First-principles data

Within r²SCAN on r²SCAN+rVV10 geometries, a surface Cl atom (bonded to Al of the adsorbate; 2.5 Å above the adsorbate-free surface's top heavy atom) beside reacted AlMe2Cl (split into CH3AlCl2 (with Cl from the slab, with no bond to the surface) and CH3 (on Si)) on Si(100)-(2×1), with one Cl on each dimer atom (coverage 0.85 per nm²) (remark: other products may be lower) is found to have a ground-state Bader charge of Cl of -0.81 e and a net Bader charge of the core-ionized chlorine atom, core-hole charge included of 0.02 e.
Within r²SCAN on r²SCAN+rVV10 geometries, a Cl atom (bonded to Si; accepting an H bond from O; one of 2 alike) of intact adsorbed SiCl2 on α-cristobalite SiO2(101) surface with 4.9 single silanol groups per nm² (coverage 0.61 per nm²) (remark: at best metastable, as a reacted form is lower) is found to have a ground-state Bader charge of Cl of -0.75 e, a net Bader charge of the core-ionized chlorine atom, core-hole charge included of 0.01 e and a Bader electron gain ΔN of the adsorbate in response to core ionization (overestimates the transferred charge) of 0.10.
Within r²SCAN on r²SCAN+rVV10 geometries, a Cl atom (bonded to Ti) of intact adsorbed TiCl4 on bare monoclinic-phase HfO2 (-111) substrate (coverage 0.76 per nm²) is found to have a ground-state Bader charge of Cl of -0.50 e, a net Bader charge of the core-ionized chlorine atom, core-hole charge included of 0.12 e and a Bader electron gain ΔN of the adsorbate in response to core ionization (overestimates the transferred charge) of 0.25.
A Cl atom (in Cl3MoO; bonded to Mo, and to Mo of the surface; one of 2 alike) of reacted MoOCl4 (split into Cl3MoO (on Mo and O) and Cl (on Mo)) on (110) surface of molybdenum with a 2×1 superstructure of oxygen in threefold hollows at half-monolayer coverage (coverage 0.89 per nm²) was studied in r²SCAN on r²SCAN+rVV10 geometries (remark: other products may be lower), where its ground-state Bader charge of Cl equals -0.55 e, its net Bader charge of the core-ionized chlorine atom, core-hole charge included equals -0.02 e, its Bader electron gain ΔN of the adsorbate in response to core ionization (overestimates the transferred charge) equals 0.67 and its range of initial-state Cl 2p3/2 core-level shifts among like atoms (max − min) equals 0.08 eV.
A Cl atom (bonded to Al, and to Al of the surface) of intact adsorbed AlMe2Cl on clean amorphous Al2O3 (coverage 0.90 per nm²) was studied in r²SCAN on r²SCAN+rVV10 geometries (remark: one small patch, and a learned potential made the glass; at best metastable, as a reacted form is lower), where its ground-state Bader charge of Cl equals -0.84 e, its net Bader charge of the core-ionized chlorine atom, core-hole charge included equals -0.02 e and its Bader electron gain ΔN of the adsorbate in response to core ionization (overestimates the transferred charge) equals 0.12.
Within r²SCAN on r²SCAN+rVV10 geometries, a Cl atom (in C2H6ClSi; bonded to Si, and to Cu of the surface) of reacted SiMe2Cl2 (split into C2H6ClSi (on Cu) and Cl (on Cu)) on bare (111)-oriented copper surface (coverage 1.14 per nm²) (remark: other products may be lower) is found to have a ground-state Bader charge of Cl of -0.73 e, a net Bader charge of the core-ionized chlorine atom, core-hole charge included of -0.08 e and a Bader electron gain ΔN of the adsorbate in response to core ionization (overestimates the transferred charge) of 0.57.
Within r²SCAN on r²SCAN+rVV10 geometries, a Cl atom (bonded to Ti, and to Rh of the surface; one of 2 alike) of intact adsorbed TiCl4 on bare (111)-oriented rhodium surface (coverage 1.01 per nm²) is found to have a ground-state Bader charge of Cl of -0.56 e, a net Bader charge of the core-ionized chlorine atom, core-hole charge included of -0.02 e and a Bader electron gain ΔN of the adsorbate in response to core ionization (overestimates the transferred charge) of 0.62.
Within r²SCAN on r²SCAN+rVV10 geometries, a Cl atom (bonded to Al; one of 4 alike) of gaseous aluminium trichloride dimer (Al2Cl6) (isolated molecule) is found to have a ground-state Bader charge of Cl of -0.78 e and a net Bader charge of the core-ionized chlorine atom, core-hole charge included of 0.05 e.
A Cl atom (bonded to Ir of the surface) of reacted SiMe3Cl (split into C3H9Si (on O) and Cl (on Ir)) on (2×2)-O_fcc/Ir(111) at θ_O = 0.25 (coverage 0.98 per nm²) was studied in r²SCAN on r²SCAN+rVV10 geometries (remark: other products may be lower), where its ground-state Bader charge of Cl equals -0.43 e, its net Bader charge of the core-ionized chlorine atom, core-hole charge included equals 0.04 e and its Bader electron gain ΔN of the adsorbate in response to core ionization (overestimates the transferred charge) equals 0.54.
A Cl atom (in Cl3Hf; bonded to Hf; Cl-Hf 2.36 Å) of the adsorbed product of the step O-H* + HfCl4 → O-HfCl3* + HCl on (110) surface of GaAs with one OH group bound to each outermost gallium atom and one hydrogen atom to each outermost arsenic atom (coverage 0.74 per nm²) was studied in r²SCAN on r²SCAN+rVV10 geometries (remark: the surface is metastable, as it has a lower form; the product may have lower forms), where its ground-state Bader charge of Cl equals -0.65 e, its net Bader charge of the core-ionized chlorine atom, core-hole charge included equals 0.09 e and its Bader electron gain ΔN of the adsorbate in response to core ionization (overestimates the transferred charge) equals 0.18.
A Cl atom (bonded to Al and 2 Ru of the surface; one of 2 alike) of reacted WCl5 (split into Cl3W (on Al and Ru) and 2 × Cl (on Al and Ru)) on bare (110) face of RuAl (coverage 1.00 per nm²) was studied in r²SCAN on r²SCAN+rVV10 geometries (remark: other products may be lower), where its ground-state Bader charge of Cl equals -0.64 e, its net Bader charge of the core-ionized chlorine atom, core-hole charge included equals -0.11 e and its Bader electron gain ΔN of the adsorbate in response to core ionization (overestimates the transferred charge) equals 0.57.
A Cl atom (in Cl3Hf; bonded to Hf; Cl-Hf 2.33 Å) of the adsorbed product of the step Si-H* + HfCl4 → Si-HfCl3* + HCl on fully H-covered 4H-SiC(0001) (one adatom on each surface Si site) (coverage 1.02 per nm²) was studied in r²SCAN on r²SCAN+rVV10 geometries (remark: the product may have lower forms), where its ground-state Bader charge of Cl equals -0.60 e, its net Bader charge of the core-ionized chlorine atom, core-hole charge included equals 0.08 e and its Bader electron gain ΔN of the adsorbate in response to core ionization (overestimates the transferred charge) equals 0.29.
Within r²SCAN on r²SCAN+rVV10 geometries, a Cl atom (bonded to Ge; Cl-Ge 2.37 Å; one of 2 alike) of intact adsorbed GeCl4 on β-Si3N4(0001) with 6.0 NH2 and 6.0 NH per nm² (coverage 0.67 per nm²) (remark: a bond of the surface opens) is found to have a ground-state Bader charge of Cl of -0.65 e, a net Bader charge of the core-ionized chlorine atom, core-hole charge included of 0.04 e, a Bader electron gain ΔN of the adsorbate in response to core ionization (overestimates the transferred charge) of 0.16 and a range of initial-state Cl 2p3/2 core-level shifts among like atoms (max − min) of 0.34 eV.
Within r²SCAN on r²SCAN+rVV10 geometries, a Cl atom (bonded to H, and to Ti of the surface) of intact adsorbed HCl on bare (001) surface of C54-TiSi2 (coverage 0.64 per nm²) (remark: the thin slab distorts; the surface is metastable, as it has a lower form; at best metastable, as a reacted form is lower) is found to have a ground-state Bader charge of Cl of -0.37 e, a net Bader charge of the core-ionized chlorine atom, core-hole charge included of 0.04 e and a Bader electron gain ΔN of the adsorbate in response to core ionization (overestimates the transferred charge) of 0.77.
Within r²SCAN, an oxygen–chlorine defect pair (O_i–Cl_O) in monoclinic zirconium oxide in P21/c (charge +1, on the O site with 3 Zr at 2.05 to 2.16 Å, atom: Cl with 4 Zr at 2.45 to 2.93 Å and 10 O at 2.59 to 3.10 Å, part of the defect) is found to have a ground-state Bader charge of Cl of -0.68 e.
Within r²SCAN on r²SCAN+rVV10 geometries, a Cl atom (in Cl2Si; bonded to Si; one of 2 alike) of reacted SiH2Cl2 (split into Cl2Si (on Co) and 2 × H (on Co)) on bare (0001)-oriented cobalt surface (coverage 1.19 per nm²) (remark: other products may be lower) is found to have a ground-state Bader charge of Cl of -0.74 e, a net Bader charge of the core-ionized chlorine atom, core-hole charge included of -0.07 e, a Bader electron gain ΔN of the adsorbate in response to core ionization (overestimates the transferred charge) of 0.77 and a range of initial-state Cl 2p3/2 core-level shifts among like atoms (max − min) of 0.12 eV.
A Cl atom (bonded to Al of the surface) of reacted AlCl3 (split into AlCl2 (on Al and F) and Cl (on Al)) on AlN(0001), with three F for every four top Al atoms (coverage 1.00 per nm²) was studied in r²SCAN on r²SCAN+rVV10 geometries (remark: the slab has an unscreened polarization field; other products may be lower), where its ground-state Bader charge of Cl equals -0.78 e, its net Bader charge of the core-ionized chlorine atom, core-hole charge included equals 0.01 e and its Bader electron gain ΔN of the adsorbate in response to core ionization (overestimates the transferred charge) equals 0.17.
an extra Cl atom in amorphous TaN (in one cell, at the highest saddle of the easiest endless path, with nearby atoms Ta 2.29, Ta 2.32, N 2.46, N 2.50, N 2.58, Ta 2.63 Å away) was studied in r²SCAN (remark: a learned potential made the glass), where its atoms-in-molecules (AIM) net charge on the Cl atom equals -0.71 e, its Cl partial volume (approx.) equals 28.6 Å³ and its max. host atom displacement (N moves most) equals 1.90 Å.
Within r²SCAN on r²SCAN+rVV10 geometries, a Cl atom (bonded to Ti) of intact adsorbed TiCl4 on Ru(0001)-(2×2) with 0.25 ML of O in hcp sites (coverage 0.99 per nm²) (remark: partly dissociated, with a bond stretched by over 18%; at best metastable, as a reacted form is lower; a bond of the surface opens) is found to have a ground-state Bader charge of Cl of -0.54 e, a net Bader charge of the core-ionized chlorine atom, core-hole charge included of 0.04 e and a Bader electron gain ΔN of the adsorbate in response to core ionization (overestimates the transferred charge) of 0.73.
Within r²SCAN on r²SCAN+rVV10 geometries, a Cl atom (bonded to In) of intact adsorbed InCl3 on clean Si-Co-Si trilayer-terminated CoSi2(111) (coverage 0.91 per nm²) (remark: at best metastable, as a reacted form is lower) is found to have a ground-state Bader charge of Cl of -0.55 e.
Within r²SCAN on r²SCAN+rVV10 geometries, a Cl atom (in Cl2MoO2; bonded to Mo, and to Al of the surface) of reacted MoO2Cl2 (split into ClMo (on Al), 2 × O (on Al) and Cl (on Al)) on bare (111)-oriented aluminum surface (coverage 0.91 per nm²) (remark: other products may be lower) is found to have a ground-state Bader charge of Cl of -0.79 e, a net Bader charge of the core-ionized chlorine atom, core-hole charge included of -0.07 e and a Bader electron gain ΔN of the adsorbate in response to core ionization (overestimates the transferred charge) of 0.59.
Within r²SCAN, an added chlorine atom in amorphous Ti35Si22N43 (in one cell, at the most stable site, with nearby atoms Ti 2.47, Ti 2.51, N 2.54, Ti 2.57, Ti 2.65, N 2.78, Ti 3.04 Å away) (remark: a most stable site has a host atom moved to another place, and a lower one may have been missed; a learned potential made the glass) is found to have an atoms-in-molecules (AIM) net charge on the Cl atom of -0.76 e, a Cl partial volume (approx.) of 9.9 Å³, a change in the cell's magnetic moment on adding Cl of 2.79 μB and a max. host atom displacement (Si moves most) of 1.85 Å.
Within r²SCAN, chlorine at an interstitial site (Cl_i) in Ru2Al3 in I4/mmm (most stable site, Cl next to 2 Al and 4 Ru) is found to have a QTAIM atomic charge q(Cl) of -1.02 e and a volume of the Cl atom's Bader basin of 13.9 Å³.
Within r²SCAN on r²SCAN+rVV10 geometries, a Cl atom (bonded to Ti) of intact adsorbed TiCl4 on clean (010)-oriented NiSi surface (Pnma convention, b shorter than a and c) (coverage 0.89 per nm²) (remark: the thin slab distorts; the surface is metastable, as it has a lower form; may be in another magnetic state; at best metastable, as a reacted form is lower) is found to have a ground-state Bader charge of Cl of -0.53 e, a net Bader charge of the core-ionized chlorine atom, core-hole charge included of 0.02 e and a Bader electron gain ΔN of the adsorbate in response to core ionization (overestimates the transferred charge) of 0.78.